Calculated properties

PBE0-D3(BJ) run on gaseous BBr3(NH2Me) finished: shortest B-Br distance (centre to ligand) = 1.991 Å, longest B-Br distance (centre to ligand) = 2.002 Å, B-N distance (centre to ligand) = 1.602 Å, intrinsic atomic orbital charge on the central B = 0.00 e, Bader charge on the central B = 1.67 e